According to DFT (PBEsol), a neutral Co vacancy (next to 8 Co, 2 Nb and 2 Ti) in TiTaNbCo9 (space group Amm2, #38) (24-atom supercell, referenced to the pure elements) (remark: doubtful: the cells may differ in a second way, such as a distortion that only some of them made, so their differences needn't come from the stated change) has a defect formation energy of 2.2 eV.
According to PET-OMat-S (machine-learned potential), neutral Ga on the Pd site in MgPdGa (space group P-6m2, #187) (36-atom supercell, referenced to the pure elements) has a defect formation energy of 1.3 eV.
At the DFT (PBEsol) level, a neutral O vacancy (site 1 of 4) in ZnAl4O7 (space group C2/c, #15) (48-atom supercell, referenced to the pure elements) shows a defect formation energy of 6.4 eV.
According to DFT (PBEsol), a neutral Si interstitial in Sn4Ge3Si5 (space group Pm, #6) (24-atom supercell, referenced to the pure elements) has a defect formation energy of 2.2 eV.